Compound; Space group; Functional; Result
YGaSi; Imma; r²SCAN; N(EF) 0.17 per eV per atom
AlSiP; R3m, rhombohedral; r²SCAN; "B/G ratio 1.64; longitudinal wave velocity 8.41 km s⁻¹; speed of sound (transverse waves) 4.88 km s⁻¹; mean sound velocity vm 5.42 km s⁻¹; Debye temperature 589 K; theoretical minimum κL 1.3 W/(m·K)"